Computed values

Calculations on Ba at the Rb position in Rb2MnBr4 (I4/mmm) (1 of 8 replaced) with DFT (PBEsol) yield a substitution energy of -0.45 eV. With LDA+SOC, we obtain for Zr at the Hf position in AlB2-type HfB2 (P6/mmm) (1 of 8 replaced) a substitution energy of 0.04 eV. With SevenNet-l3i5 (machine-learned potential), we obtain for Pt at the Ag position in Ba5Ag (P4/mmm) (1 of 4 replaced) (remark: doubtful: it relaxed to a cell whose proportions differ from the given one's by over 8%) a substitution energy of -1.06 eV. Calculations on Zr at the Sc position in La3ScZn4 (P4/mmm) (1 of 4 replaced) with hybrid DFT (HSE06) yield a substitution energy of 0.32 eV. With MACE-MPA-0 (machine-learned potential), we obtain for Zn at the Si position in thortveitite-type Y2Si2O7 (1 of 6 replaced) a substitution energy of 8.40 eV. Calculations on Co at the Fe position in Ca2LaFeO6 (R-3) (1 of 4 replaced) with DFT (r2SCAN) (remark: not the ground state) yield a substitution energy of 1.95 eV. Calculations on Mn at the Ir position (site 1 of 2) in RuIr2Co (I-4m2) (1 of 16 replaced) with DFT (r2SCAN) (remark: doubtful: it includes the strain energy of another functional's geometry) yield a substitution energy of -1.17 eV. Calculations on Ge substituting for Bi in Ba2SrNBi (P2/m) (1 in 6) with DFT (r2SCAN) (remark: doubtful) yield a substitution energy of 1.98 eV. With rev-vdW-DF2, we obtain for Pb at the In position (6-fold site) in In2HfSe3 (P2_1/m) (1 of 8 replaced) (remark: doubtful: it includes the strain energy of another functional's geometry) a substitution energy of 0.46 eV. Calculations on Ti at the Ta position in TaW2Mo3 (P4/mmm) (1 of 4 replaced) with DFT (r2SCAN) (remark: doubtful) yield a substitution energy of -0.10 eV. Calculations on Zr at the Sc position in ScPdIn5 (P4/mmm) (1 of 4 replaced) with hybrid DFT (HSE06) yield a substitution energy of 0.48 eV. With DFT (r2SCAN), we obtain for P substituting for Se (next to 4 Cd) in Cd3Hg3S4Se2 (P3m1) (1 in 6) a substitution energy of 2.25 eV.